* GaN (gallium nitride), tungsten replacing gallium (WGa), charge +3, atom: Ga with 4 N at 1.91 to 2.08 Å, 3.3 Å from the defect: r2SCAN meta-GGA QTAIM atomic charge of Ga in the ground state 1.62 e, Ga Bader charge variation ΔQ with respect to the perfect lattice 0.01 e